DFT results

Task: estimate the r²SCAN+rVV10 result for the reaction B-C + HF → B-F + H-C of one molecule with one B-C bond in amorphous SiBCN with 8% H (modelled as Si28B24N54C8H10) (at one 1.78 Å bond picked as typical, with the attacked B bonded to 3 N and 1 C, and the leaving C to 3 B and 1 Si at angles of 81°, 94° and 122° to the bond, before the molecule comes) (remark: the glass is a bond-switching model).
Answer: Bader charge on the attacked B atom 2.08 e and Bader charge on the leaving C atom -2.56 e